| Formula | Space group | Case | Method | N(E) within ~0.4 eV of E_F [states/eV per atom] |
|---|---|---|---|---|
| K3WS4 | I-43m | neutral K vacancy, 32-atom cell | HISS | 0.437 |
| HfPd4In3 | I4/mmm | neutral missing Pd atom, simulation box of 32 atoms | PBEsol | 0.340 |